| crystal | symmetry | functional | calculated optimally tuned hybrid-functional separation between the lowest direct gap and the fundamental gap [eV] |
|---|---|---|---|
| Ba3Sc2O6 | I4/mmm, #139 | an optimally tuned hybrid (PBE-based, with a spin-orbit correction) | 0.00 |